Simulation summary

In₄GeS₃ (I4/mmm), +1% uniaxial strain along [100] | r2SCAN | density of states within about 0.2 eV of the Fermi level 0.249 states/eV per atom | energy relative to the unstrained cell 0.489 meV/atom | uniaxial stress, positive in tension 0.777 GPa